| Compound | Symmetry | Method | Mixing energy relative to Pt2Ni2GeSi and Pd2Ni2GeSi in the P4mm structure [meV per atom] |
|---|---|---|---|
| tetragonal PdPtNi2GeSi | P4mm | RPA@r2SCAN | -7.188 |